Computed values

| Formula | Space group | System | Functional | Remark | Energy relative to the Imm2 ordering [meV/atom] |
|---|---|---|---|---|---|
| Ga5N2P2As | C2221 | - | HSE06 hybrid DFT | doubtful: it includes the strain energy of another functional's geometry | -0.677 |
| NiSi2P3 | Cm | Cm ordering | HSE06 hybrid DFT | doubtful: it includes the strain energy of another functional's geometry | 67.16 |